When monoclinic MgCd5S2Se4 in Cm is calculated with PET-OMAD-S (machine-learned potential), the bulk modulus is 53 GPa. We ran DFT-PBEsol on tetragonal Au8Sn in I4/mmm and found that its bulk modulus is 153 GPa. We ran DFT-PBEsol on HfTa5W6 in Immm and found that its bulk modulus is 247 GPa. We ran N12 on monoclinic MgAgInSe2S in Cm and found that its bulk modulus is 50 GPa. We ran DFT-PBEsol on orthorhombic Pb2HgF6 in Immm and found that its bulk modulus is 81 GPa. We ran DFT-PBEsol on tetragonal FeTi2Si2 in P4/mbm and found that its bulk modulus is 176 GPa. We ran PET-OMAD-S (machine-learned potential) on monoclinic Ba2ZnPAs in P21/m and found that its bulk modulus is 30 GPa. When CaAg2Ga2 in P4/nmm is calculated with SevenNet-0 (machine-learned potential), the bulk modulus is 55 GPa. When Hg2Zn4S2Te3Se in Cm is calculated with Stillinger-Weber (force field), the bulk modulus is 71 GPa. We ran PET-OMAD-S (machine-learned potential) on tetragonal CaMg5La2 in I4/mmm and found that its bulk modulus is 32 GPa. When tetragonal Ca5Bi2O2 in P4/mmm is calculated with DFT (LDA), the bulk modulus is 64 GPa. When tetragonal Hf2MnB2 in P4/mbm is calculated with DFT-PBEsol, the bulk modulus is 222 GPa. When trigonal Cd6Se5Te in P31m is calculated with bond-order (force field), the bulk modulus is 43 GPa. We ran EAM (force field) on Fe3CoPt4 in P4/mmm and found that its bulk modulus is 218 GPa. We ran PET-OMat-S (machine-learned potential) on BaNiAuP in P4/nmm and found that its bulk modulus is 63 GPa. When rhombohedral Cd4HgSTe4 in R3m is calculated with PET-OMAD-S (machine-learned potential), the bulk modulus is 43 GPa.